According to PBEsol, the (10-10) face of MoAl5 (space group P6322) (8.5 Å thin film) has a mean NN distance of 2.667 Å, a distance between the top and bottom atomic planes of the slab of 7.108 Å and a smallest interatomic separation of 2.602 Å.

According to PBEsol, the (100) surface of SrSnP (space group P4/nmm) (8.6 Å film) has a mean NN distance of 2.624 Å, a distance between the top and bottom atomic planes of the slab of 6.438 Å and a smallest interatomic separation of 2.397 Å.